Computed values

Calculations on Rb2MgZn2Se4 (space group C2/m) with HSE yield a calculated band gap of 2.91 eV. Calculations on NbMo₈ (space group No. 139) with HSE yield a calculated band gap of 0.00 eV.